Simulation summary

Formula & Space group & Method & Result \\
\hline
CsPo$_2$O$_6$ & Fd-3m, No. 227 & r²SCAN & plasma energy ħω_p 1.31 eV; rms band velocity at the Fermi level 5.06 ×10⁵ m/s; resistivity–mean free path product (ρλ) 153 ×10⁻¹⁶ Ω m² \\
BaSn$_5$Te$_6$ & C2/m, No. 12 & r2SCAN+rVV10 & Te 5s-band center vs. VBM (occupied states) -11.22 eV; number of 5p electrons per tellurium atom in filled states 4.5; Te 5p-band center vs. VBM (occupied states) -2.60 eV \\
RbEuW$_2$O$_8$ & C2/c, No. 15 & r²SCAN & hole effective mass at 9° from the normal to the bc plane 4.3 m_0; effective mass of holes in the b direction 7.8 m_0; hole band mass in a direction inclined at 9° to [001] 12 m_0 \\
GdH2Cl & R-3m & r2SCAN+rVV10 & cell volume per atom 14.8 Å3/atom \\